First-principles data

crystal; symmetry; method; mean distance between the cadmium site and the 5 closest atoms [Å]
Mg₂CdGeO₄; Cm; DFT (r2SCAN); 2.231